formula  space group  case  method  remark  result
InGaPSb  R3m, no. 160  Cd atom occupying a Ga lattice site, x_Cd = 14.3%  PW91  -  electronic density of states near the Fermi level (within about 0.4 eV) 0.139 states/eV per atom
Nb2W2SSe7  Pm, no. 6  -  rev-vdW-DF2  doubtful  electronic density of states near the Fermi level (within about 0.4 eV) 0.376 states/eV per atom
ordered W0.8Mo0.2N  P-6m2, no. 187  B atom occupying a N lattice site (site 1 of 3), 1 of 20 replaced  r2SCAN meta-GGA  doubtful: the cells may differ in a second way, such as a distortion that only some of them made, so their differences needn't come from the stated change  electronic density of states near the Fermi level (within about 0.4 eV) 0.477 states/eV per atom
cobalt platinum silicide (CoPtSi2)  Pmc2_1, no. 26  -  MS2  -  electronic density of states near the Fermi level (within about 0.4 eV) 0.196 states/eV per atom
ordered Mo3Ga0.5Al0.5  Pm-3, no. 200  neutral Mo-on-Al antisite defect, 32-atom supercell  GGA-PBEsol  -  electronic density of states near the Fermi level (within about 0.4 eV) 0.534 states/eV per atom
lanthanum dodecaboride (LaB12)  Fm-3m, no. 225  -  r2SCAN meta-GGA  -  electronic density of states near the Fermi level (within about 0.4 eV) 0.082 states/eV per atom
scandium manganese silicide (ScMnSi)  P-62m, no. 189  -  GGA-PBE  -  electronic density of states near the Fermi level (within about 0.4 eV) 0.599 states/eV per atom; spin polarization near the Fermi level -24.85 %; maximum atom-resolved spin moment 2.105 μB
thorium ruthenium boride (ThRu2B2)  Fddd, no. 70  Fe atom occupying a Ru lattice site, x_Fe = 25%  r2SCAN meta-GGA  -  electronic density of states near the Fermi level (within about 0.4 eV) 0.362 states/eV per atom
tantalum molybdenum selenide (TaMo3Se8)  -  Bi atom occupying a Mo lattice site (site 2 of 3) in a sheet, 1 of 9 replaced  GGA-PBEsol  -  electronic density of states near the Fermi level (within about 0.4 eV) 0.379 states/eV per atom
ordered Si1.5Ge0.5C  Pm, no. 6  As atom occupying a Ge lattice site (site 1 of 2), 1 of 4 replaced  GGA-PBE  -  electronic density of states near the Fermi level (within about 0.4 eV) 0.136 states/eV per atom
Ti-Al-Cu compound Ti2AlCu  P4/mmm, no. 123  neutral Ti-on-Cu antisite defect, 32-atom supercell  GGA-PBEsol  -  electronic density of states near the Fermi level (within about 0.4 eV) 0.999 states/eV per atom
WGeSi  Cmcm, no. 63  -  r2SCAN meta-GGA  -  electronic density of states near the Fermi level (within about 0.4 eV) 0.161 states/eV per atom
AlB2-type titanium diboride  P6/mmm, no. 191  neutral B vacancy defect, 24-atom supercell  r2SCAN meta-GGA  -  electronic density of states near the Fermi level (within about 0.4 eV) 0.249 states/eV per atom
Au-Ag-Pd-In compound Au2AgPd5In2  Pm, no. 6  -  LAK  -  electronic density of states near the Fermi level (within about 0.4 eV) 0.384 states/eV per atom
tantalum molybdenum nitride (TaMoN2)  P3m1, no. 156  -  GGA-PBE  -  electronic density of states near the Fermi level (within about 0.4 eV) 0.320 states/eV per atom
1T-vanadium disulfide  -  Te atom occupying a S lattice site, 1 of 18 replaced  vdW-DF-cx  -  electronic density of states near the Fermi level (within about 0.4 eV) 0.640 states/eV per atom